Simulation summary

Within LDA, anatase TiO2 co-doped with 1 In substituting for Ti and 1 interstitial Li per 8 formula units (most stable configuration found, fully relaxed cell, Cm symmetry, parent anatase axes a ≤ b) (remark: not checked against measurements; includes local shifts around the defects) is found to have a polar displacement parallel to a averaged over titanium sites of 0.011 Å, an average b-axis polar displacement of titanium atoms of 0.000 Å, a mean polar off-centring of titanium along the c axis of 0.009 Å and an ionic polarization calculated from formal charges of 4.5 μC cm⁻². the gas-phase dissociative electron attachment e⁻ + ScMe2(OH) → ScMe(OH) + CH3⁻ was studied in PBE0-D3(BJ)//ωB97X-D3(BJ) (remark: not checked against measurements), where its thermodynamic threshold (T = 0 K) equals 2.89 eV. Within r2SCAN, Sc-substituted β-Ga2O3 (C2/m, Sc on Ga sites, Sc/(Sc+Ga) = 8.33 at.%, 3.2×10²¹ cm⁻³) (neutral dopants periodically arranged on sites with 6-fold oxygen coordination, undoped lattice constants from r2SCAN, SOC omitted) (remark: not checked against measurements) is found to have a number of free carriers per dopant atom in the host bands of 0.00. a single Si vacancy at the mixed Lu/Si-terminated LuSi(001) surface (CrB type) (non-reconstructed surface) was studied in PBEsol (remark: not checked against measurements; this ideal face wouldn't be stable in equilibrium), where its effective formation energy at 300 °C relative to the stoichiometric bulk crystal equals 0.97 eV. the reaction [Fe(H2O)6]²⁺ ⇌ [Fe(OH)(H2O)5]⁺ + H⁺ in aqueous solution was studied in PBE0-D3(BJ)/SMD//B3LYP-D4 with no outer waters and a literature proton hydration energy (remark: the same calculation in ωB97M-V/SMD missed its lab check; the method's mean absolute error on like measurements is 4.1 log units), where its acidity constant pK_a at 25 °C equals 9.1. substitutional Mo on the Se site in freestanding 2H-WSe2 monolayer was studied in dielectric-dependent range-separated hybrid r2SCAN (remark: such values missed their lab check), where its (+/0) donor level above the valence band equals 0.61 eV, its (+/0) donor level below the conduction band equals 1.97 eV, its vacuum-aligned ε(+1/0) equals -5.16 eV, its (0/−) acceptor level above the valence band equals 1.72 eV, its (0/−) acceptor level below the conduction band equals 0.86 eV and its vacuum-aligned ε(0/-1) equals -4.05 eV. Within harmonic transition-state theory on rev-vdW-DF2, the reaction CN* → C* + N* on Al/Ir-terminated IrAl(110) (remark: this method missed its lab check on barriers) is found to have a log10 k_f(200 °C) in s⁻¹ of -13.2, a log10 k_f(300 °C) in s⁻¹ of -8.7, a log10 k_f(400 °C) in s⁻¹ of -5.6 and a log10 of the reverse rate constant in s⁻¹ at 300 °C, per site at unit coverages of 1.7. The reaction SiHCl3(g) → SiHCl2* + Cl* (dissociative adsorption; SiHCl2 goes to the C atom and Cl to the Si atom) at two bonded surface atoms (bare Si and bare C) on otherwise hydrogen-covered 4H-SiC(11-20) (cell cross-section 1.07 nm² parallel to the surface) was studied in ωB97M-V//r2SCAN+rVV10 (remark: r2SCAN+rVV10 missed its lab check on barriers), where its ΔE‡ (from the adsorbed state) equals 0.10 eV, its TS energy vs. separated reactants equals -0.54 eV, its reverse barrier equals 2.12 eV and its E_a,overall (largest energy increase from any state to a later one) equals 0.10 eV. Within PBEsol, the band of the Ge-H stretch of GeH bonded to Ge and two Si (one mode per cell) at the reacting site before the step Cl* + H* → HCl(g) (at the two atoms of one dimer (Ge-Cl and Ge-H)) on otherwise bare Si(001)-2×1 (cell covering 2.4 square nanometres) is found to have a ⟨d⟩ of the stretching bonds of 1.543 Å. Within HSE06 on r2SCAN geometries, a Zn atom (bonded to 4 O; 2.56 Å from the defect) at interstitial H (charge -1; as a hydroxyl; nearest metals Zn at 2.4 Å, In at 2.5 Å, Zn at 2.6 Å, In at 2.6 Å and Zn at 2.8 Å) in amorphous indium zinc oxide with an atomic In:Zn ratio of 1:3 (remark: such values missed their lab check; a learned potential made the glass; metals trap two of the electrons, and in HSE06 such forms are almost never as stable as charge +1; includes a lasting rearrangement of the glass) is found to have a ⁶⁷Zn C_Q of 15.1 MHz. trisilylamine adsorbed on bare Ge(100), with buckled dimers (p(2×2)) (coverage 0.78 per nm², intact) was studied in r2SCAN+rVV10 (remark: this method missed its lab check; at best metastable, as a reacted form is lower in r2SCAN+rVV10), where its adsorption energy E_ads (negative = exothermic) equals -0.80 eV. Within HSE06 on r2SCAN geometries, an extra Y atom in amorphous SiO2 (charge +3, Fermi level at mid-gap, mean over cells' lowest sites) (remark: not checked against measurements; a learned potential made the glass) is found to have a solution energy relative to a free Y atom of -3.94 eV. Within HSE06 (relaxed in HSE06), nitrogen substituting for oxygen in amorphous indium gallium zinc oxide (In:Ga:Zn = 1:1:4) (on a fourfold-coordinated O site with Zn (1.97, 1.97 Å) and In (2.08, 2.48 Å) neighbors in the defect-free host) (remark: a learned potential made the glass; not checked against measurements, and a related check on crystals missed; the RPA puts such levels lower in energy; one site in one model) is found to have a (+/−) transition level below the conduction band of 0.71 eV. PF3(ads) → PF2(ads) + F(ads) on Si-terminated RhSi(011) (MnP type, axes b < a < c) was studied in rev-vdW-DF2 (remark: this method missed its lab check), where its transition-state energy relative to the adsorbed reactant equals 0.46 eV and its E_a,app (from the gas-phase reactant) equals -0.71 eV. the reaction Al(CH3CH(CH2)CH3)(EtCp)* → Al(CH3CH(CH2)CH3)* + (EtCp)* on Al-terminated RuAl(100) was studied in r2SCAN+rVV10//rev-vdW-DF2 (remark: this method puts whole depositions too far uphill), where its reaction energy for separately adsorbed reactants and products equals 0.60 eV. Within HSE06-D3//r2SCAN+rVV10, H2O2 on bare TiO2 anatase (101) (intact molecule, surface coverage 0.86 nm^-2) is found to have an adsorption energy E_ads (negative = exothermic) of -0.97 eV. Within HSE06 on r2SCAN geometries, an O atom (neighbours Ga at 1.93 Å (which has 5 O), Zn at 1.93 Å (4 O), In at 2.13 Å (5 O); 3.11 Å from the defect) at an O vacancy holding two H (charge 0; as two H on metals; the missing O was bonded to 4 In; nearest metals In at 2.1 Å, In at 2.2 Å, In at 2.6 Å, In at 2.6 Å and In at 3.3 Å) in amorphous In-Ga-Zn oxide (In:Ga:Zn = 4:2:3) (remark: such values missed their lab check; a learned potential made the glass) is found to have a ¹⁷O quadrupolar coupling constant C_Q of 5.14 MHz and an EFG tensor asymmetry of 0.24. Within PBE0-D3(BJ)//ωB97X-D3(BJ), the gas-phase dissociative ionization e⁻ + Si(nPr)F3 → SiF3 + nPr⁺ (rearranged) + 2 e⁻ (remark: not checked against measurements) is found to have a thermodynamic threshold (T = 0 K) of 11.24 eV. V_AlV_Mo in monoclinic Al8Mo3 (C2/m) (beta = 101°) was studied in r2SCAN (remark: this method missed its lab check on diffusion in compounds; a lower path may exist; uses lower magnetic states in which it wasn't relaxed; the path runs obliquely to this direction), where its migration barrier along the a axis equals 3.78 eV, its E_a for diffusion ∥ a, including the formation energy, stoichiometric material at 300 °C equals 6.91 eV and its migration energy along a, referenced to the lowest-energy metastable state on the migration path equals 3.42 eV. the gas-phase dissociation Zn(CH2SiMe3)Cl → Zn(CH2SiMe3) + Cl was studied in r2SCAN-D4//ωB97X-D3(BJ) (remark: not checked against measurements), where its BDE at 0 K equals 4.64 eV. Within r2SCAN, zinc blende AlN co-doped with 6.25% Zn and 2.08% W on the cation sites (fully relaxed, single Al44Zn3WN48 SQS) (remark: the same calculation in HSE06 missed its lab check) is found to have a calculated bandgap energy (counting any defect levels) of 2.17 eV. antipolar orthorhombic Pbca Hf0.5Zr0.5O2 with cation fractions of 12.5% yttrium and 12.5% niobium (fully relaxed, single Hf12Zr12Y4Nb4O64 SQS) was studied in r2SCAN (remark: not checked against measurements), where its ΔE relative to the polar Pca2_1 phase equals -8.2 meV per formula unit. polar orthorhombic (Pca21) ZrO2 with Ga on 6.25% of the cation sites and compensating vacancies on 1.56% of the O sites ((001) film at +2% biaxial strain, one quasi-random Zr30Ga2O63 cell) was studied in LDA (remark: not checked against measurements), where its a lattice parameter equals 5.301 Å, its b-axis length equals 5.107 Å and its unit-cell parameter c equals 4.965 Å. Within HSE06, a H–Mg defect pair (H_i–Mg_B) in hexagonal boron nitride (expt. lattice, q = 0, sym. Cs) is found to have a bond length r(H–N) in the defect centre of 1.021 Å and a H···N distance from the defect H atom to the nearest acceptor it points toward of 2.177 Å.